DFT results

| compound | system | functional | remark | work function change upon coating [eV] |
|---|---|---|---|---|
| bare Cu(100) | ordered monolayer of the carboxylic acid C13H10O2 (R-COOH → RCOO* + ½ H2, R = biphenyl-4-yl), 4.51 molecules per nm², 2 per cell | BEEF-vdW on rev-vdW-DF2 geometries | this kind of calculation missed its lab check; such changes were mostly too negative | -1.29 |
| bare (111)-oriented nickel surface | ordered monolayer of the thiol C12H26S (R-SH → RS* + ½ H2, R = dodecyl), coverage 5.5 molecules nm⁻², 2 per surface cell | optB88-vdW on rev-vdW-DF2 geometries | this kind of calculation missed its lab check; such changes were mostly too negative; noisy by about 0.05 eV; not fully relaxed | -1.69 |
| bare RuAl(110) | ordered monolayer of the thiol C6H5F9S (R-SH → RS* + ½ H2, R = 1H,1H,2H,2H-perfluorohexyl), 3.19 molecules per nm², 2 per cell | optB88-vdW on rev-vdW-DF2 geometries | this kind of calculation missed its lab check; r2SCAN+rVV10's magnetism here may be an artefact; such changes were mostly too negative; noisy by about 0.05 eV | 0.28 |
| bare (110)-oriented tungsten surface | ordered monolayer of the phosphonic acid C6H7O3P (R-PO(OH)2 → RPO3H* + ½ H2, R = phenyl), coverage 4.04 molecules nm⁻², 2 per surface cell | rev-vdW-DF2 | this kind of calculation missed its lab check; such changes were mostly too negative; a ring has leant over, and binds through its carbons; a proton has passed between the heads, so the equation gives their average form | -0.54 |